crystal	space group	method	net magnetic moment [μB per atom]
ordered Ta0.5Nb0.5S2	Pmma, no. 51	r²SCAN+rVV10	0.00